First-principles data

| Formula | Symmetry | Theory | Remark | Result |
|---|---|---|---|---|
| SrCaMn8As4 | P2/m | HSE | doubtful: the result may owe much to the strain of another method's geometry | average DOS within approximately ±0.4 eV of the Fermi level 0.306 states/eV per atom; near-EF spin polarization -50.85 %; maximum atom-resolved spin moment 4.103 μ_B |
| BeCd3S4 | I-42m | mTASK | - | conduction-band effective mass 0.26 m_e |
| MoWCu2Rh2 | Imm2 | HSE | doubtful: it includes the strain energy of another functional's geometry | enthalpy of formation 0.3 eV/atom |
| ScTiPd | P-62m | PET-OMat-S (machine-learned potential) | - | G_Hill 24.39 GPa; aggregate Young's modulus Y (VRH) 67.86 GPa; elastic constant C11 130.9 GPa; elastic constant C12 105.0 GPa; elastic constant C13 80.35 GPa; elastic constant C33 140.8 GPa |